Relaxed structures from a DFT study of B on Al's site at the Al core of the 90° Shockley partial in AlAs (F-43m)

They can include metastable forms and reference structures, such as a clean host or a free molecule. Learned potentials proposed many of the starting structures, and made any amorphous part.

The defect in the dipole's cell (Al287As288B), relaxed in r2SCAN:
576
Lattice="19.6482 -19.728 0.0167 22.0094 19.728 -0.0284 0 0 16.0645" pbc="T T T"
As 20.44 -16.862 0.035
Al 22.728 -16.028 0.039
As 15.684 -13.567 0.032
As 22.626 -13.569 0.023
Al 18.005 -12.745 0.027
Al 24.907 -12.707 0.014
As 10.994 -10.283 0.037
As 17.979 -10.276 0.013
As 24.881 -10.266 0.003
Al 20.299 -9.455 0.009
Al 13.324 -9.441 0.015
Al 29.492 -6.269 0.008
Al 8.625 -6.122 0.037
As 29.52 -3.851 -0.001
As 8.545 -3.65 0.044
As 36.239 -3.727 0.048
Al 3.821 -2.869 0.034
As 38.214 -0.418 0.018
Al 1.137 0.412 0.04
As 35.475 2.827 0.032
As 7.603 2.878 0.009
Al 37.79 3.688 0.018
As 30.665 6.083 0.03
As 16.75 6.205 -0.008
As 23.642 6.168 -0.01
Al 32.998 6.946 0.022
Al 19.051 7.016 -0.012
Al 25.98 6.975 -0.001
As 26.009 9.445 0.002
As 19.065 9.464 -0.001
Al 14.451 10.246 0.012
Al 21.37 10.289 -0.006
Al 28.339 10.27 0.018
As 14.419 12.687 0.049
As 21.327 12.746 -0.002
As 28.316 12.744 0.009
Al 16.697 13.552 0.013
Al 23.635 13.566 0
As 23.524 16.025 -0.003
Al 18.86 16.856 0.007
Al 31.775 -2.954 0.112
As 31.466 -0.588 0.11
As 3.489 -0.417 0.094
Al 35.828 0.349 0.113
Al 7.937 0.417 0.063
Al 30.67 3.579 0.067
Al 13.972 0.609 0.217
Al 11.624 0.62 1.266
As 12.242 -3.549 1.836
Al 24.384 0.415 1.911
As 10.966 2.932 1.905
Al 13.225 3.81 1.942
Al 8.714 7.006 1.938
As 16.989 -16.851 2.046
Al 19.293 -16.024 2.046
As 19.178 -13.563 2.034
As 26.067 -13.527 2.003
Al 14.48 -12.774 2.041
Al 21.483 -12.74 2.031
As 14.478 -10.284 2.029
As 21.448 -10.28 2.018
As 28.343 -10.284 1.982
Al 16.814 -9.46 2.022
Al 30.657 -9.509 1.995
Al 9.832 -9.416 2.044
Al 23.751 -9.448 2.014
As 30.649 -7.085 1.997
As 16.858 -6.987 2.013
As 23.776 -6.994 2.005
As 9.848 -6.915 2.037
Al 19.195 -6.168 2.007
Al 26.086 -6.183 1.998
Al 12.185 -6.052 1.953
As 5.047 -3.675 2.046
As 19.33 -3.703 1.999
As 26.172 -3.729 1.991
Al 21.675 -2.862 1.988
Al 28.483 -2.928 1.993
Al 14.688 -2.83 1.964
As 28.808 -0.484 2.008
As 15.279 -0.436 2.001
As 22.019 -0.412 1.961
Al 17.548 0.418 1.99
Al 39.361 0.418 2.011
As 4.227 2.861 2.026
As 17.768 2.875 1.981
As 24.701 2.869 1.979
Al 27.087 3.649 1.981
Al 20.078 3.714 1.987
Al 6.474 3.759 1.992
As 27.15 6.13 2
As 34.16 6.067 2.024
As 13.297 6.238 1.987
As 20.179 6.171 1.993
Al 29.502 6.933 2.039
Al 15.603 7.011 1.995
Al 22.496 7.002 1.997
As 15.612 9.449 2.012
As 29.522 9.431 2.024
As 22.526 9.464 2.003
Al 17.908 10.28 2.004
Al 24.847 10.286 2.007
As 17.866 12.729 2.009
As 24.819 12.752 2.009
Al 20.159 13.563 2.007
Al 27.14 13.586 2.016
As 20.049 16.015 2.002
Al 22.336 16.85 2.006
As 22.051 19.307 2.02
Al 32.92 -6.206 2.072
As 32.876 -3.765 2.14
Al 7.368 -2.803 2.084
Al 35.119 -2.808 2.059
As 34.606 -0.433 2.061
Al 4.683 0.421 2.086
As 31.805 2.735 2.117
Al 34.224 3.553 2.051
As 7.081 -0.351 2.218
Al 31.216 0.308 2.296
As 11.773 -0.382 3.618
Al 11.192 -2.764 3.92
Al 14.067 0.419 3.912
Al 27.667 0.398 3.921
Al 35.931 0.378 3.891
As 14.328 2.876 3.929
Al 9.849 3.814 3.918
As 9.86 6.247 3.948
As 15.694 -13.558 4.046
As 22.638 -13.572 4.037
Al 18.013 -12.74 4.041
Al 24.929 -12.737 4.025
As 10.992 -10.283 4.048
As 17.983 -10.275 4.031
As 24.889 -10.289 4.016
Al 20.303 -9.455 4.027
Al 27.192 -9.491 3.993
Al 13.312 -9.408 4.023
As 27.189 -7.056 3.999
As 20.338 -6.993 4.018
As 13.332 -6.906 3.995
Al 29.506 -6.33 4.002
Al 22.655 -6.162 4.013
Al 15.697 -6.146 4.016
Al 8.688 -6.028 4.046
As 29.499 -3.921 3.979
As 15.805 -3.677 4.003
As 22.773 -3.702 4.005
As 36.288 -3.736 4.025
Al 3.817 -2.876 4.05
Al 18.19 -2.868 4.002
Al 25.097 -2.879 3.997
As 18.595 -0.425 4.022
As 25.354 -0.424 3.988
As 38.29 -0.415 4.031
Al 1.179 0.419 4.045
Al 20.932 0.426 3.996
As 28.215 2.824 4.025
As 35.504 2.841 4.042
As 21.204 2.88 3.996
As 7.57 3.001 4.017
Al 16.629 3.708 3.971
Al 23.546 3.709 3.987
Al 37.811 3.702 4.023
As 16.725 6.16 3.997
As 23.65 6.174 4.001
Al 32.996 6.943 4.027
Al 12.157 7.038 3.983
Al 19.033 6.991 3.997
Al 25.988 6.991 4.001
As 19.057 9.444 4.006
As 12.158 9.465 4.001
As 26.027 9.467 4.011
Al 14.465 10.256 4.016
Al 21.363 10.279 4.01
Al 28.36 10.306 4.021
As 14.441 12.691 4.037
As 21.325 12.737 4.013
As 28.367 12.799 4.018
Al 16.722 13.547 4.019
Al 23.633 13.561 4.016
As 23.522 16.02 4.015
Al 18.902 16.857 4.016
As 20.458 -16.858 4.056
Al 22.749 -16.029 4.055
As 8.726 -3.508 4.055
As 3.525 -0.417 4.076
Al 30.65 3.573 4.107
As 30.657 6.076 4.07
Al 31.722 -3.033 4.185
Al 8.062 0.61 4.318
As 31.246 -0.622 4.71
Al 10.416 0.678 5.342
As 28.926 -0.615 5.754
As 34.916 -0.456 5.944
As 10.973 2.993 5.916
Al 13.246 3.775 5.902
As 26.073 -13.521 6.048
Al 14.515 -12.723 6.048
Al 21.49 -12.743 6.047
As 21.452 -10.283 6.035
As 28.346 -10.263 6.008
As 14.487 -10.242 6.035
Al 23.758 -9.456 6.025
Al 30.657 -9.488 6.028
Al 16.823 -9.444 6.036
As 30.654 -7.058 6.032
As 16.86 -6.977 6.024
As 23.781 -7.002 6.019
Al 19.197 -6.164 6.024
Al 26.095 -6.207 6.01
Al 12.185 -6.074 6.028
As 26.173 -3.757 6.004
As 5.037 -3.7 6.05
As 19.323 -3.701 6.014
As 12.244 -3.574 6.022
Al 28.493 -3.029 5.975
Al 14.662 -2.877 6.032
Al 21.667 -2.864 6.013
Al 35.157 -2.919 6.03
As 15.062 -0.423 5.991
As 21.982 -0.412 6.03
Al 17.449 0.427 6.002
Al 24.312 0.442 6.003
Al 39.409 0.43 6.024
As 17.728 2.875 5.995
As 24.669 2.889 6.009
Al 20.061 3.708 5.999
Al 27.038 3.702 5.999
Al 6.496 3.764 6.043
As 13.298 6.207 5.981
As 20.168 6.166 6.009
As 27.132 6.168 6.022
As 34.205 6.154 6.038
Al 8.715 7.029 5.967
Al 15.601 7.005 5.997
Al 22.491 6.994 6.009
Al 29.484 6.966 6.048
As 15.612 9.445 6.021
As 22.522 9.455 6.018
As 29.513 9.454 6.036
Al 17.915 10.264 6.014
Al 24.844 10.276 6.02
As 17.881 12.71 6.016
As 24.814 12.74 6.023
Al 20.171 13.559 6.025
Al 27.134 13.568 6.023
As 20.068 16.016 6.023
Al 22.357 16.856 6.032
As 22.111 19.319 6.05
As 16.992 -16.847 6.066
Al 19.302 -16.025 6.067
As 19.182 -13.563 6.052
Al 9.83 -9.416 6.053
As 9.843 -6.915 6.053
Al 32.957 -6.273 6.075
As 32.93 -3.841 6.131
Al 7.353 -2.834 6.054
Al 4.561 0.418 6.132
As 31.972 2.814 6.14
As 4.239 2.871 6.054
Al 34.31 3.68 6.051
As 6.868 -0.42 6.205
Al 32.666 0.428 6.404
As 10.591 -0.323 7.771
As 25.535 -0.415 7.931
Al 27.934 0.414 7.856
Al 35.987 0.386 7.943
Al 9.855 3.823 7.914
Al 24.933 -12.704 8.049
As 17.981 -10.27 8.047
As 24.908 -10.255 8.036
Al 20.303 -9.452 8.04
Al 27.215 -9.449 8.02
As 20.342 -6.988 8.032
As 27.237 -6.999 8.022
As 13.349 -6.934 8.036
Al 15.707 -6.163 8.037
Al 22.664 -6.16 8.025
Al 29.552 -6.213 8.035
As 29.618 -3.753 8.023
As 36.293 -3.786 8.03
As 15.832 -3.694 8.029
As 22.791 -3.696 8.016
Al 18.198 -2.877 8.026
Al 25.121 -2.863 8.001
Al 10.899 -2.793 7.984
As 18.501 -0.421 8.035
As 38.307 -0.431 8.028
Al 20.853 0.43 8.021
Al 14.338 0.637 8.003
As 7.643 2.88 8.031
As 21.174 2.879 8.017
As 28.246 2.857 7.981
As 14.307 3.021 7.987
Al 23.522 3.716 8.015
Al 37.814 3.704 8.047
Al 16.662 3.753 8.005
As 9.857 6.245 7.979
As 16.727 6.192 8.015
As 23.631 6.176 8.026
Al 12.165 7.002 7.993
Al 19.041 7.003 8.019
Al 25.971 6.988 8.033
Al 32.996 6.959 8.043
As 12.164 9.43 8.008
As 19.06 9.455 8.029
As 26.007 9.457 8.036
Al 14.467 10.233 8.038
Al 21.369 10.283 8.029
Al 28.338 10.281 8.046
As 21.334 12.742 8.035
As 28.321 12.758 8.04
Al 16.731 13.5 8.026
Al 23.645 13.567 8.036
As 23.547 16.028 8.04
Al 18.903 16.833 8.032
As 20.47 -16.854 8.079
Al 22.761 -16.023 8.078
As 15.687 -13.556 8.06
As 22.649 -13.562 8.057
Al 18.011 -12.738 8.058
As 10.99 -10.271 8.066
Al 13.318 -9.424 8.05
Al 8.633 -6.112 8.066
As 8.569 -3.635 8.078
Al 3.849 -2.862 8.077
Al 1.191 0.423 8.114
Al 8.085 0.435 8.142
As 35.495 2.828 8.062
Al 30.655 3.622 8.087
As 30.656 6.111 8.056
As 14.441 12.669 8.074
Al 31.943 -3.02 8.201
As 3.549 -0.407 8.184
As 32.509 -0.616 8.695
As 34.772 -0.61 9.831
As 28.821 -0.474 9.908
Al 10.961 0.668 9.935
As 26.08 -13.54 10.045
As 21.455 -10.276 10.046
As 28.342 -10.274 10.027
Al 30.658 -9.52 10.031
Al 23.761 -9.445 10.041
As 30.648 -7.095 10.031
As 23.791 -6.99 10.031
Al 19.195 -6.168 10.04
Al 26.103 -6.179 10.024
Al 12.174 -6.065 10.031
As 19.326 -3.701 10.035
As 26.198 -3.721 10.01
As 12.217 -3.55 9.979
Al 14.643 -2.871 10.01
Al 21.671 -2.864 10.02
Al 28.513 -2.933 10.018
As 21.999 -0.412 10.002
Al 17.396 0.431 10.041
Al 24.368 0.425 9.954
As 17.716 2.875 10.023
As 24.689 2.875 10.008
As 10.911 3.056 9.985
Al 6.519 3.742 10.04
Al 20.051 3.711 10.025
Al 27.072 3.666 10.019
Al 13.231 3.79 10.047
As 27.143 6.141 10.032
As 34.153 6.076 10.046
As 13.285 6.216 10.021
As 20.161 6.169 10.034
Al 8.712 7.022 9.999
Al 15.599 6.992 10.034
Al 22.485 7 10.036
As 15.61 9.43 10.047
As 22.523 9.464 10.042
Al 17.908 10.263 10.042
Al 24.847 10.291 10.046
As 24.829 12.761 10.049
Al 20.162 13.551 10.044
As 20.051 16.008 10.046
Al 22.34 16.847 10.043
As 16.997 -16.844 10.076
Al 19.305 -16.017 10.078
As 19.182 -13.558 10.064
Al 14.479 -12.771 10.068
Al 21.489 -12.736 10.058
As 14.475 -10.281 10.058
Al 16.812 -9.458 10.056
Al 9.829 -9.416 10.078
As 16.855 -6.983 10.052
As 9.837 -6.916 10.075
Al 32.943 -6.312 10.125
As 5.08 -3.648 10.088
Al 35.159 -3.04 10.054
Al 7.406 -2.761 10.127
As 14.977 -0.409 10.073
Al 39.349 0.429 10.051
As 31.767 2.782 10.139
As 4.263 2.867 10.069
Al 34.205 3.57 10.059
Al 29.492 6.951 10.07
As 29.515 9.443 10.054
As 17.868 12.714 10.051
Al 27.153 13.602 10.053
As 22.03 19.303 10.053
As 32.904 -3.888 10.235
Al 4.781 0.439 10.162
As 7.264 -0.286 10.348
Al 31.073 0.399 10.378
Al 27.726 0.386 11.909
As 24.886 -10.289 12.047
Al 27.187 -9.486 12.037
As 27.185 -7.051 12.034
As 20.342 -6.997 12.042
As 13.34 -6.92 12.044
Al 29.503 -6.331 12.036
Al 22.659 -6.164 12.036
As 29.498 -3.919 12.01
As 15.792 -3.653 12.048
As 22.783 -3.705 12.024
Al 18.178 -2.867 12.036
Al 25.107 -2.878 12.016
As 25.399 -0.424 11.991
As 38.139 -0.422 11.996
Al 20.872 0.423 12.02
Al 35.747 0.402 12.003
As 28.221 2.823 12.042
As 14.31 2.884 12.023
As 21.189 2.874 12.023
Al 16.622 3.71 12.044
Al 23.539 3.7 12.023
Al 37.799 3.688 12.045
As 16.709 6.158 12.045
As 23.645 6.166 12.035
As 9.858 6.264 12.017
Al 12.162 7.018 12.042
Al 19.021 6.99 12.045
Al 25.985 6.981 12.044
As 12.157 9.445 12.036
As 26.023 9.459 12.048
Al 18.877 16.851 12.045
As 20.459 -16.855 12.084
Al 22.751 -16.021 12.084
As 15.681 -13.571 12.072
As 22.633 -13.567 12.067
Al 18.005 -12.748 12.069
Al 24.925 -12.737 12.058
As 10.993 -10.282 12.079
As 17.981 -10.282 12.059
Al 20.301 -9.46 12.053
Al 13.317 -9.418 12.061
Al 8.679 -6.051 12.094
Al 15.696 -6.133 12.054
As 36.272 -3.757 12.104
As 8.688 -3.536 12.116
Al 3.812 -2.872 12.082
Al 11.106 -2.763 12.051
As 3.493 -0.418 12.071
As 18.488 -0.412 12.054
As 11.521 -0.279 12.12
Al 1.148 0.419 12.069
Al 13.924 0.464 12.132
As 35.462 2.852 12.054
As 7.589 2.986 12.089
Al 30.637 3.62 12.147
Al 9.838 3.847 12.068
As 30.649 6.108 12.097
Al 32.995 6.947 12.062
As 19.047 9.444 12.052
Al 14.468 10.218 12.066
Al 21.357 10.277 12.051
Al 28.355 10.298 12.06
As 14.446 12.645 12.104
As 21.319 12.736 12.055
As 28.359 12.789 12.057
Al 16.717 13.519 12.068
Al 23.629 13.56 12.053
As 23.516 16.02 12.053
Al 31.72 -3.032 12.22
As 31.218 -0.617 12.619
Al 8.286 0.68 12.606
B 10.296 0.695 13.561
As 28.905 -0.634 13.781
As 10.904 2.724 13.946
As 28.334 -10.267 14.049
As 16.868 -6.978 14.048
As 23.769 -7.007 14.047
Al 19.203 -6.164 14.048
Al 26.079 -6.208 14.043
As 26.151 -3.759 14.031
As 19.333 -3.702 14.033
Al 28.474 -3.048 14.02
Al 21.676 -2.866 14.035
As 22.005 -0.416 14.018
Al 24.353 0.423 14.027
Al 39.278 0.41 14.044
As 17.74 2.865 14.039
As 24.68 2.875 14.035
Al 13.186 3.665 14.038
Al 20.064 3.7 14.036
Al 27.056 3.669 14.046
As 13.257 6.127 14.032
As 20.169 6.16 14.044
Al 8.702 7.03 14.031
Al 22.49 6.988 14.044
As 22.016 19.317 14.046
As 16.964 -16.856 14.088
Al 19.279 -16.035 14.089
As 19.167 -13.572 14.081
As 26.058 -13.517 14.082
Al 14.516 -12.733 14.084
Al 21.475 -12.749 14.076
As 14.494 -10.256 14.066
As 21.442 -10.289 14.064
Al 23.746 -9.46 14.054
Al 30.649 -9.499 14.06
Al 9.832 -9.428 14.092
Al 16.826 -9.447 14.065
As 30.633 -7.073 14.066
As 9.844 -6.928 14.094
Al 32.93 -6.272 14.115
Al 12.186 -6.087 14.071
As 5.013 -3.713 14.083
As 12.255 -3.591 14.062
Al 35.095 -2.914 14.099
Al 7.317 -2.83 14.105
Al 14.659 -2.811 14.082
As 34.83 -0.456 14.059
Al 4.507 0.425 14.112
Al 17.353 0.424 14.077
As 31.958 2.841 14.136
As 4.222 2.88 14.083
Al 34.284 3.685 14.097
Al 6.481 3.77 14.097
As 27.139 6.143 14.055
As 34.205 6.157 14.07
Al 15.566 6.961 14.058
Al 29.487 6.958 14.097
As 15.595 9.409 14.074
As 22.52 9.449 14.052
As 29.514 9.446 14.073
Al 17.893 10.259 14.062
Al 24.842 10.268 14.056
As 17.859 12.713 14.077
As 24.807 12.732 14.057
Al 20.15 13.564 14.06
Al 27.125 13.558 14.061
As 20.035 16.025 14.061
Al 22.327 16.858 14.058
As 32.877 -3.848 14.18
As 6.78 -0.427 14.17
As 14.961 -0.358 14.177
Al 32.554 0.431 14.354
As 10.207 -0.303 15.497
Al 10.837 -2.719 15.916
Al 28.04 0.348 15.936
As 15.848 -3.697 16.044
As 22.788 -3.697 16.045
Al 18.21 -2.874 16.048
Al 25.116 -2.854 16.039
As 18.57 -0.428 16.019
As 25.568 -0.42 15.972
Al 20.898 0.423 16.02
As 28.269 2.816 16.023
As 21.198 2.875 16.042
As 14.401 3.003 16.036
Al 9.864 3.721 15.961
Al 23.54 3.706 16.044
Al 16.683 3.77 16.044
As 9.857 6.173 15.997
Al 12.149 6.99 16.031
As 12.154 9.422 16.039
Al 27.186 -9.469 16.055
As 13.368 -6.959 16.055
As 20.338 -6.99 16.062
As 27.186 -7.035 16.056
Al 15.717 -6.159 16.06
Al 22.658 -6.16 16.058
